Calculated properties

Within r2SCAN+D3(BJ), Ga$_{2}$AsI (space group Cm, monoclinic) is found to have an energy of formation of -0.26 eV/atom.